Calculated properties

[r2SCAN] paramontroseite O₂V: mean local plus induced spin moment per V atom = 1 μB
[r2SCAN] AgMnPd₂ (space group P4/mmm): L* = 82, CIE 1976 a* coordinate = -1, b* coordinate in CIELAB colour space = -1, CIELAB chroma C* = 1
[r2SCAN] Sc3AlGe2 (space group Immm): cell volume per atom = 19.2 Å³ per atom
[r²SCAN+U] Cl₆GeU (space group R3̄): n(U 6d) per atom summed over filled states = 2.1, n(U 5f) per atom summed over filled states = 2.8, barycentre of the filled part of the U 5f band referenced to the valence band edge Ev = -1.27 eV, n(Ge 4s) per atom summed over filled states = 1.9, barycentre of the filled part of the Ge 4s band referenced to the valence band edge Ev = -6.36 eV, n(Ge 4p) per atom summed over filled states = 1.4
[r²SCAN+rVV10] C₁₃H₈BrClFNO (space group P1̄): n(C 2p) per atom summed over filled states = 2.6, barycentre of the filled part of the C 2p band referenced to the valence band edge Ev = -5.19 eV, n(H 1s) per atom summed over filled states = 0.6, barycentre of the filled part of the H 1s band referenced to the valence band edge Ev = -6.34 eV, n(O 2p) per atom summed over filled states = 4.6, barycentre of the filled part of the O 2p band referenced to the valence band edge Ev = -4.98 eV
[r²SCAN+U shifted to the HSE06 gap] CoMg₅O₆ (space group C2/m): E_onset (direct absorption, α = 1/μm) = 4.93 eV, computed E_onset − Eg = 0.38 eV, E_onset (direct absorption, α = 10/μm) = 6.65 eV, direct optical absorption coefficient α at λ = 589 nm = 0.00 per μm, photovoltaic efficiency limit of a 0.5 μm film from direct optical transitions = 0.0 %
[r2SCAN] BiRuSe (space group P2₁/c): minimum ruthenium–selenium bond distance d_min = 2.44 Å, minimum bismuth–ruthenium bond distance d_min = 2.72 Å
[r2SCAN] Cl₆Li₂NaPu (space group R3): net magnetization = 0.50 μB per atom